{"compound": "Cu2PdSb2", "space_group": "#31", "method": "r2SCAN+rVV10", "density ρ [g/cc]": 8.48, "signed distance to the hull of all other phases (positive above) [meV/atom]": 32, "E_coh [eV/atom]": 3.84, "electronic density of states at the Fermi level N(E_F) [per eV per atom]": 0.37}
{"compound": "YNb3C3", "space_group": "P42/mnm", "method": "r²SCAN", "mean atomic volume [A^3/atom]": 14.2}
{"compound": "cubic K2SiH6", "system": "(110)-oriented surface", "method": "r²SCAN", "surface energy [J m-2]": 0.25}
{"compound": "Ca9SiSb2N2", "space_group": "#164", "method": "r²SCAN", "mean atomic volume [A^3/atom]": 24.7}